HSE03 run on tetragonal BaSe₂S in P4̄2₁m, (100) slab, 14.1 Å thick film finished: ionization energy = 5.48 eV
HSE06+D3 run on trigonal Sn₃S₅Se in P31m, freestanding sheet, layer count 2 (remark: doubtful) finished: EA = 4.84 eV
EAM (force field) run on rhombohedral TiAl₂Cu₂ in R3̄m (remark: doubtful: the cell and its end members may not have kept one structure) finished: alloy formation enthalpy from the I4/m parent compounds TiCu₄ and TiAl₄ = -57.60 meV atom⁻¹
GGA-PBEsol run on monoclinic Zr₄VCN₄ in Cm finished: DOS within ~0.4 eV of EF = 0.389 states/eV per atom
GGA-PBEsol run on tetragonal UPdSb₂ in P4/nmm, neutral antisite Pd on the Sb sublattice (4-fold site), vs. pure elements, 32 atoms/cell finished: ΔEf = 0.99 eV
HSEsol run on rhombohedral NiCuF₆ in R3̄, (112̄0) slab, 4.9 Å thick film finished: calculated Eg = 2.88 eV
HSE run on tetragonal Co₂HfSi₂ in I4/mmm, Bi atom occupying a Si lattice site, with 10% bismuth finished: DOS within ~0.4 eV of EF = 0.305 states/eV per atom
HSE run on monoclinic Cd₃ZnS₃Se in Cm, (010) slab, 6.1 Å thick film finished: calculated direct gap Eg,dir = 2.996 eV
r2SCAN+SOC run on cubic Nb₃Zn in Pm3̄n finished: DOS within ~0.4 eV of EF = 1.192 states/eV per atom
r²SCAN run on TlHfS2F in P21/m, (010) surface, 12.7 Å film finished: γ_surf = 0.53 J m-2
HSEsol run on Rb2VF2Cl4 in C2/m, S substituting for Cl (site 1 of 2), 1 in 16 finished: calculated largest energy gap near the Fermi level = 2.483 eV, calculated energy of the lowest unoccupied state relative to the highest occupied state = 2.483 eV, total magnetic moment per cell = 3 Bohr magnetons, maximum atom-resolved spin moment = 0.817 Bohr magnetons
r2SCAN+rVV10 run on monoclinic Y₃Sc₂AlN₆ in C2/m (remark: doubtful) finished: average electron effective mass = 0.26 m_0